DFT results

r²SCAN gives hafnium molybdenum silicide (Hf₄MoSi₃) (space group I4/mcm, #140) (+1.6% (110) biaxial strain) a strain perpendicular to the (110) plane of -0.802 %.